First-principles data

TiIn intermetallic in P4/mmm, (110) surface, 6.3 Å film by PBEsol → calculated band gap 0.00 eV
iron cobalt boride (FeCo3B2) in Fmm2, (110) surface, 5.5 Å film by r2SCAN → density of states within about 0.2 eV of the Fermi energy 0.592 states/eV per atom, DOS spin polarization near EF -44.89 %, maximum local spin moment 2.852 Bohr magnetons
2H-tin disulfide in P-3m1, atomically thin sheet, 1 layer by LDA → VBM depth below vacuum 6.81 eV; vs measured: SnS2 (P-3m1): ionisation energy = 6.44 eV (single crystal, 300 K, slight surface contamination, possible band bending, XPS)
vacancy-ordered double perovskite cesium hexaiodostannate by HSE06@PBE → calculated band gap 0.96 eV
Al8BC5 in R-3m, neutral C vacancy (site 3 of 3), 42-atom cell, from the pure elements by PBEsol → formation energy 1.79 eV
copper silver bromide (CuAgBr2) in R3m by PBEsol → lattice parameter along the a axis 4.053 Å, lattice parameter c 21.00 Å, calculated density 5.523 g/cm^3, ⟨dNN⟩ 2.468 Å, closest atom–atom distance 2.410 Å
WSeTe in P-3m1, atomically thin sheet, 2 layers by rev-vdW-DF2 → VBM depth below vacuum 4.37 eV
GaAlN2 in Cm, (010) surface, 7.9 Å film by PBE+D3(BJ) → electron affinity 3.63 eV
Zn2SeTe in P3m1, (11-20) surface, 4.1 Å film by PBEsol → VBM depth below vacuum 5.79 eV
Hf2TiS6 in C2/m, sheet, 2 layers by LDA → electron affinity 5.88 eV
L12 trinickel silicide, neutral boron interstitial, 32-atom cell by PBE → density of states within about 0.4 eV of the Fermi energy 0.479 states/eV per atom
FePtSi4 in R-3m by PBEsol → density of states within about 0.4 eV of the Fermi energy 0.410 states/eV per atom
Ge3Si3P4As2, substitutional tin impurity at the arsenic site (next to 2 Ge and 1 Si) in a sheet, 1 in 6 by PBE (remark: doubtful) → WF 5.00 eV
niobium tungsten telluride (NbWTe4) in P-6m2, neutral tellurium-on-niobium antisite defect, 24-atom cell by rev-vdW-DF2 → density of states within about 0.4 eV of the Fermi energy 0.410 states/eV per atom
nickel titanium tin oxide (Ni2TiSnO6) in R3 by rigid-ion Morse (force field) → bulk modulus B0 165 GPa
GaAlAs2 in Pmc21, (010) surface, 20.8 Å film by MS2 → electron affinity 3.80 eV